First-principles data

Formula	System	Theory	Remark	Result
a bilayer of GaSe-type GaInTe2 (Te-Ga-In-Te from the bottom) on GaSe-type GaInTe2 (Te-In-Ga-Te from the bottom) midway between AbbA BaaB and AbbA CbbC stacking	sites lettered from the bottom, anions in capitals	DFT-LDA	not checked against measurements	ΔE relative to AbbA BaaB stacking 20.78 meV per unit cell; van der Waals gap (distance between facing atomic planes) 3.372 angstrom
bilayer of GaSe-type GaInS2 (S-In-Ga-S from the bottom) on GaSe in AbbA CbbC stacking	stacking listed bottom to top, anions in uppercase, layers strained to a common in-plane lattice constant	HSE06-D3(BJ) on r2SCAN+rVV10 geometries	not checked against measurements; sensitive to the layer spacing, which this method didn't relax	ΔE relative to AbbA BaaB stacking -0.98 meV per unit cell
a bilayer of GaSe-type GaInSe2 (Se-Ga-In-Se from the bottom) in AbbA AccA stacking	sites lettered from the bottom, anions in capitals	DFT-LDA	not checked against measurements	ΔE relative to AbbA BaaB stacking 64.79 meV per unit cell; van der Waals gap (distance between facing atomic planes) 3.736 angstrom; electrostatic potential jump from the vacuum below to the vacuum above -403.1 mV
bilayer GaSe-structure Ga₂SSe in AbbA CbbC stacking with S faces meeting at the interface (Se-Ga-Ga-S below, S-Ga-Ga-Se above)	stacking order: bottom → top, anions: uppercase	r2SCAN+rVV10	not checked against measurements	ΔE relative to AbbA BaaB stacking 1.54 meV per unit cell; van der Waals gap (distance between facing atomic planes) 3.136 angstrom; rigid-layer breathing mode frequency 26.1 cm-1
bilayer of GaSe-type In2SSe (S-In-In-Se from the bottom) on InSe with its upper layer shifted 5/6 of the cell's long diagonal from AbbA AccA stacking	sites lettered from the bottom, anions in capitals, strained to a common lattice, AbbA BaaB is at 1/3	r2SCAN+rVV10	not checked against measurements	ΔE relative to AbbA BaaB stacking 58.25 meV per unit cell; van der Waals gap (distance between facing atomic planes) 3.503 angstrom; electrostatic potential jump from the vacuum below to the vacuum above 173.5 mV
antiparallel-oriented GaTe bilayer (GaSe-type), AbbA-CbbC	stacking order: bottom → top, anions: uppercase	optB86b-vdW	not checked against measurements; sensitive to the choice of valence shells	ΔE relative to AbbA BaaB stacking -5.08 meV per unit cell; van der Waals gap (distance between facing atomic planes) 3.371 angstrom